r2SCAN+rVV10 predicts that SiMe2Cl2 adsorbed on a free monolayer of MoS2 (coverage 0.72 × 10¹⁴ cm⁻², molecular state) (remark: not checked against measurements) has an E_ads (negative for stable adsorption) of -0.38 eV. rev-vdW-DF2 gives SiF4/O-terminated TiN(111), the O filling every site of the would-be next N layer (coverage 1.08 × 10¹⁴ cm⁻², molecular state) (remark: not checked against measurements; an idealized termination) an E_ads (negative for stable adsorption) of -0.23 eV. rev-vdW-DF2//r2SCAN+rVV10 predicts that EtNH2 adsorbed on amorphous SiO2 with 4.1 OH per nm² (coverage 0.69 × 10¹⁴ cm⁻², molecular state) (remark: the same calculation in r2SCAN+rVV10 missed its lab check; one small patch, and a learned potential made the glass; the surface is metastable, as it has a lower form) has an E_ads (negative for stable adsorption) of -1.12 eV. rev-vdW-DF2 gives Al(N(CH3)2)2Br adsorbed on Al-terminated γ-TiAl(110) (remark: this method missed its lab check) an adsorption energy (negative values indicate binding) of -2.87 eV and a reaction energy of formation from solid aluminum and the gases HBr, CH4, NH3 and H2 of -0.68 eV. ωB97M-V//r2SCAN+rVV10 gives SiMe3(NHSiMe3) adsorbed on β-Si3N4(0001) with 6.0 NH2 and 6.0 NH per nm² (coverage 0.67 per nm², intact) (remark: not checked against measurements) an E_ads (negative for stable adsorption) of -0.68 eV. optB88-vdW//rev-vdW-DF2 gives CoCp(CO)2 adsorbed on Co/Si-terminated CoSi(100) precovered with 20.5 Co per nm² (in-plane cell area 1.56 nm²) (remark: the same calculation in rev-vdW-DF2 missed its lab check on clean surfaces; a pose with a barely broken bond is lower; an adsorbed state may be short-lived; it may split as it lands) an adsorption energy (negative values indicate binding) of -3.09 eV. r2SCAN+rVV10//rev-vdW-DF2 predicts that H2O* on Ru(0001) (remark: the same calculation in rev-vdW-DF2 missed its lab check) has an adsorption energy (negative values indicate binding) of -0.74 eV. RPBE//rev-vdW-DF2 predicts that SiHF3 adsorbed on δ-Ni2Si(100) (b < a < c setting) with Ni termination (remark: the same calculation in rev-vdW-DF2 missed its lab check; some starts fell apart, so it may be short-lived) has an adsorption energy (negative values indicate binding) of -0.42 eV and a formation energy w.r.t. HF(g) + SiH4(g) + H2(g) of -3.94 eV. RPA+rSE@PBEsol//r2SCAN+rVV10 gives SiCl4 adsorbed on fluorinated anatase TiO2(101), with 5.2 terminal F and 5.2 bridging F per nm² (coverage 0.86 per nm², intact) (remark: not checked against measurements) an E_ads (negative for stable adsorption) of -0.36 eV. optB88-vdW//rev-vdW-DF2 predicts that SiCl2 adsorbed on Si-terminated MnP-type RhSi(011) (axes b < a < c) (remark: the same calculation in rev-vdW-DF2 missed its lab check) has an adsorption energy (negative values indicate binding) of -2.66 eV and a formation energy w.r.t. HCl(g) + SiH4(g) + H2(g) of -2.91 eV. RPBE-D3//r2SCAN+rVV10 gives SiH2(NHtBu)2 adsorbed on chlorinated monoclinic HfO2(-111), with 2.3 terminal Cl and 6.9 bridging Cl per nm² (coverage 0.76 × 10¹⁴ cm⁻², molecular state) (remark: not checked against measurements) an E_ads (negative for stable adsorption) of -0.69 eV. RPA@PBEsol//r2SCAN+rVV10 gives HCl adsorbed on bare GaAs(110) (coverage 0.74 per nm², intact) (remark: not checked against measurements; at best metastable, as a reacted form is lower in r2SCAN+rVV10) an E_ads (negative for stable adsorption) of -0.21 eV. r2SCAN+rVV10 predicts that SiH4 adsorbed on fluorinated hexagonal La2O3(0001), with 15.0 F per nm² (coverage 0.83 × 10¹⁴ cm⁻², molecular state) (remark: not checked against measurements; one of several forms of this termination; the surface is metastable, as it has a lower form) has an E_ads (negative for stable adsorption) of -0.31 eV. RPBE//rev-vdW-DF2 predicts that CH4 adsorbed on Ir(111) precovered with 5.8 I per nm² (1.03 nm² cell) (remark: the same calculation in rev-vdW-DF2 missed its lab check on clean surfaces) has an adsorption energy (negative values indicate binding) of 0.13 eV and a change in adsorbate binding energy from the clean surface (positive = weakened, negative = strengthened) of 0.03 eV. HSE06-D3//r2SCAN+rVV10 gives B2H6 adsorbed on Cl-terminated Si(100)-(2×1) with one Cl per dimer atom (coverage 0.85 × 10¹⁴ cm⁻², molecular state) (remark: not checked against measurements) an E_ads (negative for stable adsorption) of -0.20 eV. r2SCAN+rVV10//rev-vdW-DF2 gives SiI(CH3)3* on Cu(111) (remark: the same calculation in rev-vdW-DF2 missed its lab check) an adsorption energy (negative values indicate binding) of -0.85 eV and a formation energy ΔE_f with respect to gaseous CH4, SiH4, HI and H2 of -1.06 eV. ωB97M-V//r2SCAN+rVV10 gives acetic acid adsorbed on amorphous Si2N2O with 1.7 NH2, 3.4 OH and 3.4 NH per nm² (coverage 0.85 per nm², intact) (remark: not checked against measurements; one small patch, and a learned potential made the glass; the surface is metastable, as it has a lower form) an E_ads (negative for stable adsorption) of -0.97 eV. r2SCAN+rVV10 predicts that GeCl4 adsorbed on hydroxylated α-Al2O3(0001), with 15.3 bridging OH per nm² (coverage 0.73 per nm², intact) (remark: not checked against measurements) has an E_ads (negative for stable adsorption) of -0.49 eV. ωB97M-V//r2SCAN+rVV10 gives pyridine adsorbed on bare GaN(10-10) (coverage 1.01 per nm², intact) (remark: not checked against measurements) an E_ads (negative for stable adsorption) of -1.71 eV. RPA@PBEsol//r2SCAN+rVV10 gives NH3 on hydroxylated bixbyite In2O3(111) with 3.4 bridging OH per nm² (coverage 0.56 × 10¹⁴ cm⁻², molecular state) (remark: not checked against measurements) an E_ads (negative for stable adsorption) of -0.96 eV. rev-vdW-DF2 predicts that H2 adsorbed on Si-terminated tetragonal MoSi2(112) (remark: this method missed its lab check) has an adsorption energy (negative values indicate binding) of -0.06 eV. rev-vdW-DF2 predicts that B2H6 adsorbed on bare NiAl(110) (coverage 1.08 per nm², intact) (remark: the same calculation in r2SCAN+rVV10 missed its lab check; partly dissociated, with a bond stretched by over 18%; at best metastable, as a reacted form is lower in r2SCAN+rVV10) has an E_ads (negative for stable adsorption) of -0.09 eV. ωB97M-V//r2SCAN+rVV10 predicts that acetic acid adsorbed on fluorinated wurtzite ZnO(10-10), with 11.9 F per nm² (coverage 0.75 per nm², intact) (remark: not checked against measurements; the surface is metastable, as it has a lower form) has an E_ads (negative for stable adsorption) of -1.28 eV. r2SCAN+rVV10 predicts that NH3 adsorbed on hydroxylated monoclinic ZrO2(001), with 7.5 bridging OH per nm² (coverage 0.93 per nm², intact) (remark: not checked against measurements) has an E_ads (negative for stable adsorption) of -1.11 eV.